When the step along [010] on the (100) surface of Pt (Fm-3m) (unreconstructed, one layer high) is calculated with LDA on rescaled PBEsol geometries (remark: not checked against measurements; fitted to a few narrow terraces), the inverse-square step repulsion constant A (A/w² contribution to the step energy per length at separation w) is 517 meV Å. We ran r2SCAN+rVV10 on rescaled PBEsol geometries on the [0-11] step (for a miscut toward (100)) on the (211) surface of W (Im-3m, no. 229) (no reconstruction, monolayer-high) (remark: not checked against measurements; run without spin, though a magnetic state lies lower; fitted to a few narrow terraces) and found that its inverse-square step repulsion constant A (A/w² contribution to the step energy per length at separation w) is -493 meV Å. When the step edge parallel to [001] between (110) terraces of Rh (Fm-3m, no. 225) (no reconstruction, monolayer-high) is calculated with r2SCAN+rVV10 on rescaled PBEsol geometries (remark: not checked against measurements; run without spin, though a magnetic state lies lower; not converged with the slab's thickness or the k-mesh; not resolved from the numerical error), the inverse-square step repulsion constant A (A/w² contribution to the step energy per length at separation w) is 104 meV Å.